First-principles data

According to r²SCAN+rVV10, Ti(NMe2)4 adsorbed on bare rutile TiO2(110) (coverage 0.87 per nm², intact) (remark: not checked against measurements; partly dissociated, with a bond stretched by over 18%; depends on the slab's thickness; at best metastable, as a reacted form is lower in r2SCAN+rVV10) has an electronic adsorption energy ΔE_ads, exothermic negative of -1.47 eV.

At the LDA level, HfO2:(Y,H) in the polar Pca2₁ phase, 3.12% cation-site Y and 1.56% anion-site H (σ = 0, Hf31YO63H SQS (one configuration), monodomain, direction 1 = longest axis, direction 3 = +P defined from the fluorite structure) (remark: not checked against measurements) shows a piezoelectric constant e33 of -1.44 C/m2, a piezoelectric constant e31 of -1.20 C/m2, a piezoelectric constant e32 of -1.34 C/m2, a piezoelectric constant e15 of -0.14 C/m2 and a piezoelectric constant e24 of 0.69 C/m2.

At the HISS level, an O dangling bond (backed by one Ge) near the interface of GeO2 on Ge(110) (1.6 Å deep in amorphous GeO2 measured from interface 1, Fermi level at the VBM of Ge, H2 molecules as reservoir) (remark: one site in one model; a nearby site is lower; a lower state of another sort isn't counted; not checked against measurements) shows a formation energy of the charge state -1 defect from the hydrogen-passivated site of 2.49 eV.

According to HSE06, O_i near the a-HfO2/a-InGa3Zn2O8 interface (a-HfO2, 0.7 Å from interface 1, 1 O (q = +2) or 2 Hf + 2 Zn (q = -2) neighbors, EF at a-InGa3Zn2O8 VBM, chemical potential from the O2 molecule) (remark: one site in one model; includes a wider rearrangement of the stack; not converged with the cell's size; not checked against measurements) has a formation energy of the defect with charge q = 0 of 0.74 eV.

At the r²SCAN+rVV10 level, a surface Ga atom (bonded to 2 As, and to F of the adsorbate; 0.3 Å below the adsorbate-free surface's top heavy atom) beside reacted NF3 (split into FN (on As and Ga) and 2 × F (on Ga)) on bare GaAs(110) (coverage 0.74 per nm²) (remark: other products may be lower) shows a gallium–arsenic bond length of 2.39 Å and a substrate–adsorbate bond distance d(Ga–F) of 1.76 Å.

At the HSE06 on r²SCAN+rVV10 geometries level, sphalerite-type Zn0.67Mg0.33O with Ga occupying 8.33% of the cation sublattice and compensating vacancies occupying 4.17% of it (fully relaxed Zn26Mg16Ga4O48 supercell, one special quasi-random structure) (remark: this method missed its lab check) shows a calculated energy gap (counting any defect levels) of 2.79 eV.

According to HSE06, Sn at the Zn position in zinc-blende TeZn (overall spin moment 1 μB when the defect charge is +1, 0 μB when it is 0) has a mass-weighted structural difference ΔQ = (Σ mi ΔR_i²)^½ between charge states +1 and 0 of 3.57 amu^½ Å and a maximum displacement of any atom between the q = +1 and q = 0 geometries of 0.14 Å.

According to DD-r²SCAN, the B-Se pair (B_Si–Se_Si) in diamond cubic Si (overall spin moment 0 μB when the defect charge is +1, 1 μB when it is 0) (remark: such values missed their lab check) has an emission bandwidth at 0 K for electron capture by a center of charge +1 of 0.07 eV and an emission linewidth at 0 K for hole capture by the 0 charge state of 0.08 eV.

At the rev-vdW-DF2//r²SCAN+rVV10 level, the etch step (*O)2SiCl2 + HCl(g) + H2O(g) → (*O)SiCl3 + *OH + H2O(g) (HCl breaking the Si-O back bond, with H2O as the proton's relay; once the site has reacted with 1 HCl) on hydroxylated α-cristobalite SiO2(101) (4.9 OH/nm², single silanols) (1.63 nm² surface cell) (remark: not checked against measurements; a better way to the gas may need less) shows a desorption energy of the gas-phase product of 0.57 eV.

According to HSE06, diffusion of interstitial Hf in cubic AsB (path: the lowest for long-range travel, charge 0) (remark: not checked against measurements) has a barrier height for migration of 2.27 eV, a migration volume ΔVm = ∂Em/∂P of 7.2 Å3, a biaxial strain sensitivity of the activation energy for migration, (001) plane, tension positive, signed minimum over orientations of -162 meV/%, a dE_m/dε for in-plane biaxial strain, (001) plane (ε > 0 in tension, max. over orientations) of 3 meV/%, a lowest (signed) strain coefficient of the migration energy among orientations, under uniaxial tension along [110] of -139 meV/% and a max. dE_m/dε over orientations (uniaxial stress ∥ [110], tensile ε > 0) of 36 meV/%.

At the HSE06+D3(BJ)//r²SCAN+rVV10 level, a lone Mn adatom on biaxially stretched single-layer WS2 (3% tensile strain) (remark: the same calculation in r2SCAN+rVV10 missed its lab check on metal adatoms; the program warned about an electronic state; may depend on the cell and k-mesh; functionals disagree on its spin) shows an adsorption energy referenced to the isolated gas-phase atom (negative if bound) of -0.790 eV.

At the PBEsol level, the (40-41) surface of Co in P63/mmc (unreconstructed, terrace ending in a close pair of planes, vicinal to (10-10), lowest-energy edge termination in PBEsol, whose least coordinated atom is Co with 8 neighbours) (remark: not checked against measurements) shows a surface energy γ of 2.80 J m⁻². As measured, Co (phase not stated) has a mean surface energy of 2.282 J/m² (high temperature, printed temperature unit doubtful).

According to rev-vdW-DF2, the reaction MoH2(EtCp)2* → MoH(EtCp)2* + H* on Mo(110) precovered with 9.1 CO per nm² (surface cell area 1.75 nm²) has a length of the breaking Mo-H bond in the transition state of 2.70 Å, a modulus of the imaginary harmonic frequency of the transition structure on a rigid slab of 292 cm^-1, a net adsorbate charge at the transition state from Bader analysis of -0.52 e and an E_ZPE(TS) − E_ZPE(IS) of -0.05 eV.

At the PBEsol on HSE06 geometries level, the Sr-Cu pair (Sr_Hf–Cu_i) in m-HfO2 (charge 0, spin 1/2, about C1 symmetry, nucleus: Hf with 7 O at 2.04 to 2.29 Å, 3.77 Å from the atom with the most spin) (remark: hardly checked against measurements for such a metal; the isotropic part lacks core polarization) shows an isotropic component of the ¹⁷⁷Hf hyperfine tensor of 3.93 MHz and a ¹⁷⁷Hf dipolar HFC A_dip (A∥ = A_iso + 2A_dip) of 1.14 MHz.

At the r²SCAN on HSE06 geometries level, W on Si's site in 3C-SiC in F-43m (3C polytype, charge +1, spin 1/2, about D2d symmetry, nucleus: C with 4 Si at 1.87 to 1.89 Å, 4.77 Å from the atom with the most spin, mean of 8 alike) shows a net spin within the atom's Voronoi cell of 0.004 electrons.

According to rev-vdW-DF2//r²SCAN+rVV10, the reaction H2O(g) → O(surface) + H2(g) on Nb(110) surface carrying 6.5 adsorbed oxygen atoms per nm², with no termination before adsorption (0.92 nm² surface cell) (remark: r2SCAN+rVV10 missed its lab check) has a ΔEr averaged over coverage from 0 to this value of -2.50 eV.

According to optB88-vdW//rev-vdW-DF2, the reaction Ti(C6H6)2(g) + 2 SiH3N(CH3)2(g) → TiSi2(s) + C6H6(g) + 2 CH3NCH2(g) + 3 C2H2(g) + 4 H2(g) (remark: this method missed its lab check, putting depositions too far uphill) has a reaction energy (electronic) of 8.30 eV, a ΔrG at 200 °C, pi = 1 bar for every gas of 2.91 eV, a ΔrG at 300 °C, pi = 1 bar for every gas of 1.94 eV and a ΔrG at 400 °C, pi = 1 bar for every gas of 0.96 eV.

At the r²SCAN+rVV10//rev-vdW-DF2 level, the conversion of surface-bound CH3CH(CH3)OH to surface-bound CH3CH(CH3)O and one H adatom on Rh(111) with acac preadsorbed at an areal density of 1.9 nm⁻² (1.57 nm² cell, acac: acetylacetonate) (remark: the same calculation in rev-vdW-DF2 missed its lab check on clean surfaces' barriers; the barrier may be too high, as the path starts above the reactants' lowest state; the slab's lower magnetic state isn't used; the clean surface's cell may differ in width) shows a transition-state destabilisation relative to the clean surface, both energies referenced to the gas (positive = less stable) of 0.05 eV.

At the rev-vdW-DF2 level, Al(CH3)Cp adsorbed on Al/Cu-terminated η2-CuAl(001) (axes b < c < a) shows a shortest Al–Cu bond length between adsorbate and surface of 2.38 Å, a nearest-neighbour distance from adsorbate Al to surface Al of 2.78 Å, a shortest C–Al bond length between adsorbate and surface of 2.03 Å, a largest Al-C bond length inside the adsorbate of 2.46 Å and a longest intra-adsorbate C-C bond length of 1.56 Å.

According to PBEsol, a single F adatom on Os(0001) (remark: the same calculation in r2SCAN+rVV10 missed its lab check on barriers) has a lowest hopping diffusion barrier of 0.206 eV.

According to r²SCAN with semicore states, an In atom (bonded to 5 O at 2.03 to 2.31 Å) in amorphous indium-gallium oxide (1:2 In:Ga) (pristine structure from quench run 8) (remark: such values missed their lab check, which had only other elements; a learned potential made the glass; the sign means little, as η is near 1) has a ¹¹⁵In quadrupolar coupling constant C_Q of 213 MHz.

At the r²SCAN+rVV10 level, the reaction Sn-O + NH3 → Sn-NH2 + H-O of one molecule with one Sn-O bond in amorphous ZnSnO3 (at one 2.06 Å bond picked as typical, with the attacked Sn bonded to 6 O, and the leaving O to 2 Zn and 2 Sn at angles of 91°, 98° and 104° to the bond, in the product) (remark: a learned potential made the glass; other bonds change too; the attacked bond doesn't fully break) shows a d(Sn–O) between the attacked and leaving atoms of 2.39 Å, a Sn–N distance (attacked atom to the molecule's N) of 2.11 Å, a distance between the attacking molecule's nitrogen and the transferring hydrogen of 2.92 Å and a distance between the leaving-group oxygen and the transferring hydrogen of 1.00 Å.

At the r²SCAN level, V_N with H added near the fully strained Al0.25Ga0.75N/GaN(0001) interface (1.0 Å into the Al0.25Ga0.75N from interface 1, the Ga face, (0001), of GaN against Al0.25Ga0.75N) (remark: one site in one model; the passivant doesn't stay bonded at the defect; not checked against measurements) shows an E_pass (vs. H2 molecules, EF at GaN midgap, exothermic if negative) of 0.26 eV.

According to HSE06, Bi at the Y position in cubic O3Y2 (ground-state configuration in each charge state) (remark: not checked against measurements) has a lowest eigenvalue of the elastic dipole tensor in charge state -2, with the Fermi level at the VBM (positive for lattice expansion) of 13.8 eV, a middle eigenvalue of the elastic dipole tensor, charge state -2, EF at the valence band maximum (positive for lattice expansion) of 16.0 eV and an elastic dipole tensor, max. principal value (q = -2, EF at VBM, > 0 for expansion) of 17.0 eV.

According to RPBE on r²SCAN geometries, K migration by the vacancy mechanism in Hf in P63/mmc (on Hf's site, paired with a vacancy of Hf) (remark: the same calculation in r2SCAN missed its lab check on differences between solutes) has a diffusion activation energy at the equilibrium vacancy concentration of 2.84 eV and an Ea for diffusion at constant cv of 0.60 eV.

At the r²SCAN level, an In atom (neighbours O at 2.04, 2.07, 2.10 and 2.41 Å; nearest metal Zn at 2.93 Å; 1.41 Å from the defect) at an O vacancy (charge +1; the missing O was bonded to 1 In and 2 Ga; nearest metals In at 1.4 Å, Ga at 2.0 Å, Ga at 2.4 Å, In at 3.3 Å and Zn at 3.5 Å) in amorphous oxide with a metal composition of In:Ga:Zn = 2:3:1 (remark: a learned potential made the glass; this form is never the stable one in HSE06) shows a s contribution to the local spin moment in the PAW sphere of 0.041 electrons, a p spin population ρp inside the atom's PAW sphere of 0.047 electrons and a spin-up minus spin-down d occupation in the atom's PAW sphere of 0.013 electrons.

According to HSE06 on r²SCAN+rVV10 geometries, Y,Mo-codoped polar orthorhombic HfO2 (Pca2₁) with 6.25% Y and 3.12% Mo on the cation sites (zero stress, one Hf29Y2MoO64 SQS supercell, best unconstrained minimum-energy path found for switching 32 f.u.) has a calculated energy gap (at the transition state) of 3.68 eV.

At the r²SCAN level, Ta at the (114)[1-10] Σ9 STGB of fcc Ir (substitutional solute on the Ir site, 0.8 atoms nm⁻²) (remark: a lower structure may exist) shows a nearest-neighbour Ta–Ir spacing (minimum) of 2.66 Å, a QTAIM (Bader) atomic charge of the Ta solute of 1.78 e and a segregation-induced normal expansion of the grain boundary, relative to the undecorated boundary of 0.01 Å.

According to r²SCAN, C on O's site next to Ga on Zr's site in monoclinic ZrO2 in P21/c (charge +2, at a 3-fold site of O, C1 symmetry, local vibrational mode: the highest of 2) has a mode kinetic energy fraction on the defect C of 0.64, a fraction of the mode's kinetic energy on an O atom 1.34 Å from the defect's C (larger fraction of 2 such atoms) of 0.26 and a kinetic energy distribution (KED) fraction for the more weakly contributing of 2 O atoms located 1.34 Å from the defect C of 0.08.

At the PBEsol on r²SCAN geometries level, nickel interstitial in amorphous GeSe (averaged over the lowest-energy site in each cell) (remark: not checked against measurements; a learned potential made the glass; charge or spin leaves the guest in some cells; inside a band) shows a (+3/+2) triple donor level above the valence band of -0.30 eV.

At the r²SCAN + harmonic transition-state theory level, diffusion of interstitial F in AlNTi2 in #194 (direction of highest diffusivity, in the (001) plane, exposed to F2 at 1 bar, treated as a dilute solid solution with no compound precipitation) (remark: not checked against measurements; one saddle of the network is mostly a move of host atoms, with an assumed prefactor; beyond the dilute limit, so only a formal value) shows a log₁₀ of the permeability Φ (atoms m⁻¹ s⁻¹) at 100 °C of 37.8, a log₁₀ of the permeability Φ (atoms m⁻¹ s⁻¹) at 400 °C of 29.1 and a log₁₀ of the permeability Φ (atoms m⁻¹ s⁻¹) at 800 °C of 25.1.

According to r²SCAN+rVV10//rev-vdW-DF2, the reaction AlI3* → AlI2* + I* on Al-terminated θ-CuAl2(001) precovered with 2.2 dmap per nm² (1.83 nm² cell, dmap: 1-dimethylamino-2-propoxide) (remark: the same calculation in rev-vdW-DF2 missed its lab check on clean surfaces' barriers; the surface itself rearranges; any barrier to entering the layer is left out) has a saddle-point energy with respect to the gaseous reactant of -2.04 eV.